- Hf2ZrTiO8 (space group C222), +0.5% biaxial strain in the (001) plane: PBEsol a 5.584 Å, cell length b 10.40 Å, lattice constant c 5.532 Å, ρ 6.452 g/cm^3, mean nearest-neighbor separation 2.004 Å, shortest Ti nearest-neighbour distance 1.953 Å
- WHfTe$_{8}$ (space group P422): PBE atomic volume 30 Å3/atom
- Ge$_{4}$N$_{4}$OS (space group Cm), uniaxial [010] strain of -2%: PBE+D3 directionally averaged hole effective mass (harmonic mean) 2.397 mₑ
- ordered Sr$_{0.5}$Ca$_{0.5}$O (space group R$\bar{3}$m): SCAN computed minimum direct energy gap 4.141 eV
- Ni$_{2}$CoRuSi$_{8}$ (space group P2/m), +1.2% equibiaxial strain in (001): PBE atomic volume 14 Å3/atom
- ordered NbS$_{1.5}$Se$_{0.5}$, ultrathin sheet: PBE mean nearest-neighbor separation 2.499 Å, vertical distance between the top and bottom atoms 3.291 Å, a 3.378 Å, cell length b 5.852 Å, average nearest-neighbor distance at the 6-coordinate Nb site 2.516 Å
- AlMn$_{8}$Nb$_{3}$ (space group P3m1), -2% equibiaxial strain in (0001): PBE D(E) averaged from about 0.4 eV below to about 0.4 eV above E$_{F}$ 1.218 states/eV per atom, spin polarization ratio near the Fermi energy 0.15 %, largest atomic spin magnetic moment 0.627 μB, strain energy 12.63 meV per atom, average in-plane stress (tensile positive) -7.513 GPa
- thortveitite-type In2Ge2O7 (space group C2/m), +0.5% uniaxial strain along [001]: PBE+D3(BJ) strain energy 0.143 meV per atom, σ$_{uniaxial}$ (tensile > 0) 0.620 GPa
- fcc Cu: PBEsol (remark: doubtful) polycrystalline longitudinal sound velocity 5.237 km/s, v$_{t}$ (polycrystal) 2.563 km/s, elastic Debye temperature θ$_{D}$ 382.4 K [measured: longitudinal speed of sound 4760 m/s (fcc), transverse speed of sound 2.26 km/s (293 K, isotropic solid), Debye temperature 343 K (calorimetric, low temperature)]
- Mo$_{5}$W (space group P4/mmm), -2.4% [001] uniaxial strain, lateral dimensions fixed: LDA D(E) averaged from about 0.2 eV below to about 0.2 eV above E$_{F}$ 0.572 states/eV per atom, strain energy 15.37 meV per atom, σ$_{uniaxial}$ (tensile > 0) -13.76 GPa
- InCu3O2 (space group Cmme): PBEsol atomic volume 15 Å3/atom
- ScInAlN3 (space group P3m1): PBEsol formation energy -1.0 eV/atom